Simulation summary

We ran HSE06 hybrid DFT on B on N's site in ScAl7N8 (Cm) (an ordered alloy, on the 2a site with 4 Al neighbours at a mean 1.94 Å) (remark: the host's gap may be too narrow) and found that its transition level above valence band (+4/+1) is 1.69 eV, its transition level below conduction band (+4/+1) is 3.69 eV, its transition level above valence band (+1/0) is 1.99 eV, its transition level below conduction band (+1/0) is 3.38 eV, its transition level above valence band (0/-1) is 2.67 eV and its transition level below conduction band (0/-1) is 2.70 eV.

We ran one-shot HSE06 on r2SCAN+rVV10 orbitals and geometries on a free-standing (-111) slab of monoclinic (P21/c) HfO2 with 6 cation layers (clean surfaces, 2 Nd substituting for Hf and 1 O vacancy per 44 Å² cell, dopants in the subsurface (second) cation layer) (remark: not checked against measurements; the k-mesh can miss a band edge; 4f levels left out) and found that its ionisation energy (face near the dopants) is 7.11 eV, its ionisation energy (far face) is 7.02 eV, its electron affinity (face near the dopants) is 2.23 eV, its electron affinity (far face) is 2.15 eV and its calculated band gap (counting any surface states) is 4.88 eV.

We ran PBE0-D3(BJ) on the gas-phase reaction InH2(iPr) → InH3 + propene and found that its magnitude of the transition state's imaginary frequency is 950 cm-1, its C-H distance in the transition state (breaking bond) is 1.655 Å, its In-C distance in the transition state (breaking bond) is 2.377 Å and its In-H distance in the transition state (forming bond) is 1.864 Å.

We ran r2SCAN meta-GGA on the substitutional-interstitial Ta-N pair (Ta on the Cu site) in cubic Cu (#225) (108-atom host supercell) (remark: not checked against measurements; only an order of magnitude, with no vibrational entropy) and found that its log10 of the equilibrium pairing constant (the pairs' concentration over the product of the lone atoms', all per host atom, in dilute solution at 100 °C) is 19.2 and its log10 of the equilibrium pairing constant (the pairs' concentration over the product of the lone atoms', all per host atom, in dilute solution at 400 °C) is 11.0.